Computed values

BiEr2N2 (I4/mmm) by SevenNet-l3i5 (machine-learned potential) -> elastic stiffness coefficient c11 40.17 GPa, elastic stiffness coefficient c12 226.6 GPa, elastic stiffness coefficient c13 55.82 GPa, elastic stiffness coefficient c33 121.6 GPa, elastic stiffness coefficient c44 4.37 GPa
MgSrO2 (P4/nmm) by rigid-ion Morse (force field) (remark: doubtful: the cell is unstable against strain in DFT) -> elastic stiffness coefficient c11 -113.8 GPa, elastic stiffness coefficient c12 371.1 GPa, elastic stiffness coefficient c13 34.70 GPa, elastic stiffness coefficient c33 166.8 GPa, elastic stiffness coefficient c44 27.29 GPa
rubidium hexachloroplumbate (P-3m1) by GGA-PBEsol -> elastic stiffness coefficient c11 29.00 GPa, elastic stiffness coefficient c12 10.20 GPa, elastic stiffness coefficient c13 3.18 GPa, elastic stiffness coefficient c33 12.60 GPa, elastic stiffness coefficient c44 -0.35 GPa
KNaH2 (R3m) by GGA-PBEsol (remark: doubtful: the cell is unstable against strain in DFT) -> elastic stiffness coefficient c11 31.86 GPa, elastic stiffness coefficient c12 12.63 GPa, elastic stiffness coefficient c13 1.53 GPa, elastic stiffness coefficient c33 60.72 GPa, elastic stiffness coefficient c44 -8.21 GPa
GaCuZnIr (F-43m) by HSE06 hybrid DFT (remark: doubtful: the cell is unstable against strain in DFT) -> elastic stiffness coefficient c11 157.8 GPa, elastic stiffness coefficient c12 176.4 GPa, elastic stiffness coefficient c44 89.47 GPa
AlGaZnRu (F-43m) by MACE-MPA-0 (machine-learned potential) (remark: doubtful: the cell is unstable against strain in DFT) -> elastic stiffness coefficient c11 60.95 GPa, elastic stiffness coefficient c12 146.0 GPa, elastic stiffness coefficient c44 49.39 GPa
KCaBN2 (I-4m2) by r2SCAN meta-GGA (remark: doubtful: the cell is unstable against strain in DFT) -> elastic stiffness coefficient c11 87.06 GPa, elastic stiffness coefficient c12 70.85 GPa, elastic stiffness coefficient c13 18.57 GPa, elastic stiffness coefficient c33 53.61 GPa, elastic stiffness coefficient c44 -3.85 GPa
NbYSi (P4/nmm) by PET-MAD-S 1.6 (machine-learned potential) -> elastic stiffness coefficient c11 109.0 GPa, elastic stiffness coefficient c12 112.7 GPa, elastic stiffness coefficient c13 51.14 GPa, elastic stiffness coefficient c33 141.1 GPa, elastic stiffness coefficient c44 48.81 GPa